First-principles data

Ga3B2NP4 (space group R3m) was studied in optPBE-vdW (remark: doubtful: it includes the strain energy of another functional's geometry), where its heat of formation equals -0.2 eV/atom.